Calculated properties

According to LAK with a full core hole on r2SCAN geometries, an O atom (of a hydroxyl; neighbours In at 2.21 Å (which has 6 O), In at 2.33 Å (6 O), In at 2.44 Å (5 O); H at 1.005 Å; 1.01 Å from the defect) at interstitial H (charge +1; as a hydroxyl; nearest metals In at 2.5 Å, In at 2.6 Å, In at 2.7 Å, In at 2.7 Å and In at 3.0 Å) in amorphous mixed oxide of indium, gallium and zinc in the atomic proportions 5:1:3 (1 eV broadening, energy scale calibrated to ZnO's measured peak) (remark: such values missed their lab check; a learned potential made the glass) has an onset energy of the oxygen K-edge NEXAFS spectrum at the 0.25 Mb level of 532.80 eV, a center of gravity of the O K-edge absorption from 528 to 548 eV of 538.91 eV, a X-ray absorption peak energy Ep (O K edge, 1st of 2 peaks) of 534.3 eV and an energy of the 2nd of 2 maxima in the oxygen K-edge X-ray absorption spectrum of 539.1 eV.

According to ωB97M-V//ωB97X-D3(BJ), the gas-phase dissociative electron attachment e⁻ + MoO2(OiPr) → MoO2⁻ + OiPr (remark: not checked against measurements) has a thermodynamic threshold energy at 0 K of 2.42 eV.

According to LDA, polar orthorhombic Hf₀.₂₅Zr₀.₇₅O₂ (space group 29) with a cation-site Ce fraction of 6.25% (stress-free, one quasi-random Zr23Hf7Ce2O64 cell, lowest unconstrained path found for polarization reversal in 32 formula units) (remark: not checked against measurements; its saddle is one of uniform reversal) has a ferroelectric switching energy barrier of 31.9 meV per formula unit.

At the r2SCAN+rVV10 level, HNMe2 adsorbed on bare α-Al2O3(0001) (coverage 0.73 per nm², intact) shows an E_ads (negative for stable adsorption) of -2.20 eV.